Calculated properties

CZTS in I-4, -2.25% uniaxial strain along [001] by SevenNet-0 (machine-learned potential) -> ΔE vs. the undeformed cell 1.261 meV atom⁻¹, axial stress under uniaxial loading (tensile positive) -0.849 GPa